{"formula": "C14H9N2Cl", "sg": "P2_1, #4", "xc": "r2SCAN+D4", "bulk modulus [GPa]": 11}
{"formula": "AcNiZn2", "sg": "Cmcm, #63", "xc": "r2SCAN", "bulk modulus [GPa]": 72}
{"formula": "Zr5Sn3Si", "sg": "P6_3/mcm, #193", "xc": "r2SCAN", "bulk modulus [GPa]": 117}
{"formula": "NaLi3(NH2)4", "sg": "I-4", "xc": "r2SCAN+rVV10", "bulk modulus [GPa]": 24}
{"formula": "W3MoS8", "sg": "P-6m2, #187", "xc": "r2SCAN+rVV10", "bulk modulus [GPa]": 60}
{"formula": "Fe3GaAl2", "sg": "Pmmm, #47", "xc": "r2SCAN", "bulk modulus [GPa]": 137}
{"formula": "Ti2MoAu", "sg": "Fm-3m, #225", "xc": "r2SCAN", "bulk modulus [GPa]": 180}
{"formula": "CuNiSe2", "sg": "P-1", "xc": "r2SCAN", "bulk modulus [GPa]": 64}
{"formula": "Sr5Ga2", "sg": "C2/c, #15", "xc": "r2SCAN", "bulk modulus [GPa]": 19}
{"formula": "Fe3SnC", "sg": "Pm-3m, #221", "xc": "PBEsol", "bulk modulus [GPa]": 245}
{"formula": "beta-VTeO4", "xc": "r2SCAN", "bulk modulus [GPa]": 37}
{"formula": "Na2BSO4F3", "sg": "P-1, #2", "xc": "r2SCAN", "bulk modulus [GPa]": 30}
{"formula": "VCo5", "sg": "Cmmm", "xc": "r2SCAN", "bulk modulus [GPa]": 187}
{"formula": "LaNi", "sg": "Cmcm", "case": "no spin", "xc": "r2SCAN", "bulk modulus [GPa]": 54}
{"formula": "Mg16ZnAl12", "sg": "I-43m, #217", "case": "spin polarization neglected", "xc": "r2SCAN", "bulk modulus [GPa]": 55}
{"formula": "LiZrGe", "sg": "P4/nmm", "xc": "r2SCAN", "bulk modulus [GPa]": 81}
{"formula": "Cs2ZnTe", "sg": "Fm-3m", "xc": "r2SCAN+rVV10", "bulk modulus [GPa]": 14}
{"formula": "Co3In2Sn2", "sg": "Immm", "xc": "r2SCAN", "bulk modulus [GPa]": 119}
{"formula": "Na2BeSe2", "sg": "Ibam, #72", "xc": "r2SCAN", "bulk modulus [GPa]": 34}
{"formula": "ZrFe3Co3Ga6", "sg": "P-1, #2", "xc": "r2SCAN", "bulk modulus [GPa]": 139}
{"formula": "YS2", "sg": "P21/c", "xc": "r2SCAN", "bulk modulus [GPa]": 85}
{"formula": "Na4(O2)3", "sg": "R3c, #161", "xc": "r2SCAN", "bulk modulus [GPa]": 48}
{"formula": "Sc2IrIn8", "sg": "P4/mmm, #123", "xc": "r2SCAN", "bulk modulus [GPa]": 77}
{"formula": "half-Heusler VRuSb", "xc": "r2SCAN", "bulk modulus [GPa]": 176}